DFT results

compound, space group, case, functional, result
CdS2Zn, "Pmc2_1, No. 26", "nitrogen at the sulfur position, 2b site (0.5, 0.35, 0.85)", HSE06, (0/−1) thermodynamic transition level above the valence band edge 0.63 eV; (0/−1) thermodynamic transition level below the conduction band edge 1.99 eV
MoO7Te2(011) surface, "P2_1/c, No. 14", "top layer a half layer of O, then Te, from the bulk band edges", r2SCAN, conduction band minimum below the vacuum level 4.77 eV